DFT results

formula; system; method; remark; result
amorphous In-Zn oxide (In:Zn = 5:1); "In atom (bonded to 5 O; 2.84 Å from the defect) at interstitial H (charge -1; as H on metal; nearest metals In at 1.8 Å, In at 2.2 Å, In at 2.8 Å, In at 3.0 Å and In at 3.3 Å)"; HSE06 on r2SCAN geometries; "such values missed their lab check, which had only other elements; a learned potential made the glass; the structure isn't a minimum in HSE06; usually not the lowest form at this charge"; quadrupole coupling C_Q of ¹¹⁵In 280 MHz
amorphous indium-gallium oxide (3:1 In:Ga); "In atom (bonded to 7 O; 3.17 Å from the defect) at interstitial H (charge -1; as H on metal; nearest metals In at 1.9 Å, In at 2.0 Å, Ga at 2.7 Å, In at 3.2 Å and In at 3.2 Å)"; r2SCAN; "such values missed their lab check, which had only other elements; a learned potential made the glass; usually not the lowest form at this charge; includes a lasting rearrangement of the glass"; "quadrupole coupling C_Q of ¹¹⁵In 159 MHz; field-gradient asymmetry η 0.69"
amorphous indium-gallium oxide (2:1 In:Ga); In atom (bonded to 5 O at 2.02 to 2.28 Å), defect-free, quenched sample 6; r2SCAN; "such values missed their lab check, which had only other elements; a learned potential made the glass"; "quadrupole coupling C_Q of ¹¹⁵In -108 MHz; field-gradient asymmetry η 0.65"
amorphous In2O3; "In atom (bonded to 4 O; 3.12 Å from the defect) at interstitial H (charge -1; as H on metal; nearest metals In at 1.9 Å, In at 2.8 Å, In at 2.8 Å, In at 3.1 Å and In at 3.5 Å)"; r2SCAN; "such values missed their lab check, which had only other elements; a learned potential made the glass; usually not the lowest form at this charge"; "quadrupole coupling C_Q of ¹¹⁵In -194 MHz; field-gradient asymmetry η 0.64"